DFT results

clean Ir(111), C atom (in C3NiO3; bonded to O and Ni) of the adsorbed product of the step Ni(CO)4 → Ni(CO)3* + CO*, θ = 0.98 nm⁻² by r2SCAN ΔSCF on r2SCAN+rVV10 geometries (remark: not checked against measurements; the product may have lower forms) -> C 1s BE shift (adsorbate-free surface WF added, ref. C bound to O and Ni in Ni(CO)4 gas) -2.63 eV, initial-state part of the C 1s shift (relative to C bonded to O and Ni in gaseous Ni(CO)4, after adding the adsorbate-free surface's work function) 0.25 eV, final-state (screening) part of the C 1s shift (relative to C bonded to O and Ni in gaseous Ni(CO)4, after adding the adsorbate-free surface's work function) -2.88 eV